compound	symmetry	case	theory	fractional coordination loss 1 − ⟨Z⟩/Z_bulk of the ideal cut (neighbors within 3.51 Å) [%]	undercoordinated atom fraction (as cut, before relaxation) [%]
ScAl	Pm-3m	freestanding [100]-oriented nanowire, 1.08 nm in diameter,, Al8Sc8 per period, 16 atoms in total	r2SCAN meta-GGA	27	75